formula	system	theory	remark	result
P21/c ZrO₂ with 12.5% of the cations replaced by Ti	epitaxial constraint: polar phase (111), biaxial strain 0%, orientation of lowest energy for this phase, 1 SQS, Zr₂₈Ti₄O₆₄	HSE06 on r2SCAN+rVV10 geometries	not checked against measurements; the monoclinic phase is strongly distorted	calculated energy band gap (counting any defect levels) 4.87 eV
polar Pca2₁ phase of Hf₀.₅Zr₀.₅O₂ with 3.12 cat.% Co and compensating vacancies on 1.56% of O sites	stress-free, Zr₁₆Hf₁₅CoO₆₃ SQS supercell, one configuration	HSE06	not checked against measurements	calculated energy band gap (counting any defect levels) 4.45 eV
layered hexagonal Al₀.₆₇Sc₀.₃₃N doped with 16.7 cat% Ga, held flat	pinned to the wurtzite polymorph's (0001) surface mesh, biaxial in-plane strain of +1%, cation disorder from a single Al₂₄Sc₁₆Ga₈N₄₈ SQS	PBEsol	the same calculation in HSE06 missed its lab check	calculated energy band gap (counting any defect levels) 1.51 eV
polar orthorhombic (Pca21) HfO2 with Ce on 3.12% of the cation sites	stress-free, one quasi-random Hf31CeO64 cell	HSE06	not checked against measurements	calculated energy band gap (counting any defect levels) 4.16 eV
rock salt AlN with Dy on 4.17% of the cation sites	stress-free, one quasi-random Al46Dy2N48 cell	HSE06 on r2SCAN+rVV10 geometries	this method missed its lab check; 4f levels left out	calculated energy band gap (counting any defect levels) 5.20 eV
bilayer of WSSe (S-W-Se from the bottom) on WSSe (Se-W-S from the bottom) in AbA CbC stacking	atomic planes listed from the bottom, A/B/C for anions and a/b/c for cations	HSE06 on r2SCAN+rVV10 geometries	not checked against measurements	calculated energy band gap 1.69 eV
wurtzite GaN with Mg on 8.33% of the cation sites and Ti on 8.33% of the cation sites	(0001) film at 0% biaxial strain, one quasi-random Ga40Mg4Ti4N48 cell	HSE06 on r2SCAN+rVV10 geometries	this method missed its lab check	calculated energy band gap (counting any defect levels) 2.98 eV
Ruddlesden-Popper-type Sr₄Ti₃O₁₀	(001) epilayer with +0.5% biaxial strain, sp. gr. I4/mmm	DD-PBE0 on r2SCAN+rVV10 geometries	not checked against measurements	calculated energy band gap 3.44 eV
(100) 180° DW in polar Pca21-phase HfO₂	with the tetragonal pattern reversed and the polar layers in register, at -2% biaxial strain across the polar axis	HSE06 on r2SCAN+rVV10 geometries	not checked against measurements	calculated energy band gap (of a single domain, on the supercell's k-mesh) 6.10 eV; calculated energy band gap (with the walls, on the supercell's k-mesh) 5.89 eV; valence band edge relative to the single-domain value 0.13 eV; ΔEc relative to a single domain -0.09 eV
vacancy-compensated antipolar Pbca-HfO₂ (6.25 cation% La, 6.25 cation% Gd, 3.12% of O sites vacant)	stress-free, Hf₂₈La₂Gd₂O₆₂ SQS supercell, one configuration	r2SCAN	not checked against measurements; 4f levels left out	calculated energy band gap (counting any defect levels) 4.74 eV
monoclinic (P21/c) ZrO2 with Si on 6.25% of the cation sites and uncompensated vacancies on 3.12% of the O sites	stress-free, one quasi-random Zr30Si2O62 cell	r2SCAN	not checked against measurements	calculated energy band gap (counting any defect levels) 1.29 eV
Be-substituted wurtzite ZnO (4.17% cation-site substitution)	stress-free, Zn₄₆Be₂O₄₈ SQS supercell, one configuration	HSE06 on r2SCAN+rVV10 geometries	this method missed its lab check	calculated energy band gap (counting any defect levels) 2.69 eV
antiparallel bilayer of H-MoTe2 in AbA BaB stacking	atomic planes listed from the bottom, A/B/C for anions and a/b/c for cations	HSE06 on r2SCAN+rVV10 geometries	not checked against measurements	calculated energy band gap 1.45 eV
layered hexagonal AlN doped with 4.17 cat% B, held flat	pinned to the wurtzite polymorph's (0001) surface mesh, biaxial in-plane strain of 0%, cation disorder from a single Al₄₆B₂N₄₈ SQS	r2SCAN+rVV10	the same calculation in HSE06 missed its lab check	calculated energy band gap (counting any defect levels) 4.12 eV
5-layer stack of WSe2 in AbA BaB AcA CaC AcA stacking	atomic planes listed from the bottom, A/B/C for anions and a/b/c for cations	rev-vdW-DF2 with spin-orbit coupling	not checked against measurements	calculated energy band gap 0.92 eV
(010) 180° DW in polar Pca21-phase Hf₀.₅Zr₀.₅O₂	with the tetragonal pattern reversed and the polar layers in register, which is locally Pbca, cations ordered in planes that alternate along c	r2SCAN+rVV10	not checked against measurements	calculated energy band gap (of a single domain, on the supercell's k-mesh) 4.51 eV; calculated energy band gap (with the walls, on the supercell's k-mesh) 4.46 eV; valence band edge relative to the single-domain value -0.01 eV; ΔEc relative to a single domain -0.06 eV
Ti-doped polar orthorhombic HfO₂ (Pca2₁) with Ti on 6.25% of cation sites	(111) thin film under 0% biaxial strain, one quasirandom Hf₃₀Ti₂O₆₄ supercell	PBEsol	not checked against measurements	calculated energy band gap (counting any defect levels) 3.01 eV
rutile (100) TiO₂/SnO₂ SL	5 cation layers alternating with 1, no applied stress, P2/m space group	DD-PBE0 on r2SCAN+rVV10 geometries	not checked against measurements; the rutile cell can't hold a distortion that may lower it	calculated energy band gap 3.15 eV
polar orthorhombic (Pca21) HfO2 with Ce on 6.25% of the cation sites	clamped to the polar phase's (001) plane at -2% biaxial strain, in its own lowest orientation, one quasi-random Hf30Ce2O64 cell	HSE06 on r2SCAN+rVV10 geometries	not checked against measurements	calculated energy band gap (counting any defect levels) 4.05 eV
wz-Al₀.₇₅Sc₀.₂₅N with Hf and compensating vacancies on 6.25% and 2.08% of the cation lattice sites, respectively	(0001) thin film under +1% biaxial strain, one quasirandom Al₃₂Sc₁₂Hf₃N₄₈ supercell	HSE06 on r2SCAN+rVV10 geometries	this method missed its lab check	calculated energy band gap (counting any defect levels) 3.67 eV
tetragonal (P42/nmc) ZrO2 with Al on 3.12% of the cation sites, Gd on 3.12% of the cation sites and compensating vacancies on 1.56% of the O sites	stress-free, one quasi-random Zr30AlGdO63 cell	HSE06 on r2SCAN+rVV10 geometries	not checked against measurements; 4f levels left out	calculated energy band gap (counting any defect levels) 5.55 eV
180° domain wall parallel to (314̄0) in MgSe (wurtzite, P6_3mc)	IDB*, kink density 1 per 3.5 cells, wall displacement via kink migration	r2SCAN+rVV10	not checked against measurements; small changes of the gap are unreliable	calculated energy band gap (of a single domain, on the supercell's k-mesh) 3.33 eV; calculated energy band gap (with the walls, on the supercell's k-mesh) 3.28 eV; valence band edge relative to the single-domain value 0.07 eV; ΔEc relative to a single domain 0.02 eV
polar orthorhombic (Pca21) ZrO2 with Ge on 6.25% of the cation sites and uncompensated vacancies on 3.12% of the O sites	stress-free, one quasi-random Zr30Ge2O62 cell, uniform polarization reversal with the polar and spacer layers swapping roles	HSE06 on r2SCAN+rVV10 geometries	-	calculated energy band gap (at the transition state) 3.55 eV
antipolar orthorhombic (Pbca) Hf0.5Zr0.5O2	clamped to the polar phase's (111) plane at 0% biaxial strain, in its own lowest orientation, one quasi-random Hf16Zr16O64 cell	HSE06 on r2SCAN+rVV10 geometries	not checked against measurements	calculated energy band gap 5.65 eV
polar orthorhombic (Pca21) HfO2 with Er on 6.25% of the cation sites and compensating vacancies on 1.56% of the O sites	(001) film at -2% biaxial strain, one quasi-random Hf30Er2O63 cell	HSE06 on r2SCAN+rVV10 geometries	not checked against measurements; 4f levels left out	calculated energy band gap (counting any defect levels) 4.91 eV
rutile-structured TiO₂	(101)-oriented film, 25% of the strain needed to match MoO₂, P1 symmetry	r2SCAN+rVV10	not checked against measurements; its symmetry isn't settled	calculated energy band gap 2.23 eV
Y-substituted wurtzite Al₀.₇₅Sc₀.₂₅N (16.7% cation-site substitution)	(0001) film, in-plane biaxial strain +2%, a single quasi-random Al₂₈Sc₁₂Y₈N₄₈ configuration, best (lowest) unconstrained path found for reversing P in 48 f.u.	HSE06 on r2SCAN+rVV10 geometries	-	calculated energy band gap (at the transition state) 3.59 eV
Ca-substituted Pbca HfO₂ (antipolar orthorhombic), Ca/(all cations) = 3.12%, compensating O vacancy site fraction = 1.56%	epitaxial constraint: polar phase (111), biaxial strain -2%, orientation of lowest energy for this phase, 1 SQS, Hf₃₁CaO₆₃	HSE06 on r2SCAN+rVV10 geometries	not checked against measurements	calculated energy band gap (counting any defect levels) 5.47 eV
cation-codoped polar orthorhombic ZrO₂ containing Sc (12.5% of cation sites) and Nb (12.5% of cation sites)	σ = 0, Zr₂₄Sc₄Nb₄O₆₄ SQS (one configuration), homogeneous P reversal through P4_2/nmc	HSE06 on r2SCAN+rVV10 geometries	-	calculated energy band gap (at the transition state) 4.74 eV
NaCl-type Al₀.₇₅Sc₀.₂₅N with Lu substituting 2.08% of the cations	stress-free, Al₃₅Sc₁₂LuN₄₈ SQS supercell, one configuration	HSE06 on r2SCAN+rVV10 geometries	this method missed its lab check	calculated energy band gap (counting any defect levels) 2.70 eV
Zr-alloyed anatase TiO₂ with 1 Zr on the Ti sublattice per 16 formula units	fully relaxed, space group P4̄m2	HSE06 on r2SCAN+rVV10 geometries	not checked against measurements	calculated energy band gap 3.70 eV
α-PbO2-type TiO2 with 2 Sc for Ti and 1 O vacancy in 8 formula units	lowest arrangement found, stress-free, space group P1	HSE06 on r2SCAN+rVV10 geometries	not checked against measurements; the α-PbO2-type cell is partly reconstructed; the α-PbO2-type cell's phonons weren't tested	calculated energy band gap 4.29 eV